DFT results

Formula & Symmetry & Case & Theory & Remark & Result \\
\hline
cubic NbKO3 & - & under an applied pressure of 8 GPa & MVS & doubtful & mh* (harmonic average over directions) 1.399 m_0 \\
Be2Zn3Se5 & R3m & - & PBEsol & - & mh* (harmonic average over directions) 0.325 m_0 \\
ε-O & #12 & under an applied pressure of 6 GPa & rev-vdW-DF2 & doubtful & mh* (harmonic average over directions) 1.067 m_0 \\
ordered Ba0.75Ca0.25S & #123 & - & PBEsol & doubtful & mh* (harmonic average over directions) 0.553 m_0 \\
C8H8N2O2 & #15 & under an applied pressure of 1.5 GPa & BLYP+D3(BJ) & - & mh* (harmonic average over directions) 3.071 m_0 \\
Pb6STe5 & #12 & - & r2SCAN & doubtful & mh* (harmonic average over directions) 0.138 m_0 \\
C5H13Cl3N2Mg & #4 & - & optB88-vdW & doubtful & mh* (harmonic average over directions) 6.914 m_0 \\
SeOF2 & #29 & - & LDA & - & mh* (harmonic average over directions) 1.036 m_0 \\
AsSeBr & #156 & - & r2SCAN+D3(BJ) & - & mh* (harmonic average over directions) 0.715 m_0; median optical transition energy 3.582 eV \\
C6H4N2Se & #14 & under an applied pressure of 3 GPa & rev-vdW-DF2 & doubtful & mh* (harmonic average over directions) 5.256 m_0 \\
CI2Se4 & #33 & - & rVV10 & doubtful: it relaxed to a cell whose proportions differ from the given one's by over 8% & mh* (harmonic average over directions) 1.864 m_0 \\
C10H8N2 & #14 & - & rVV10 & doubtful & mh* (harmonic average over directions) 3.947 m_0 \\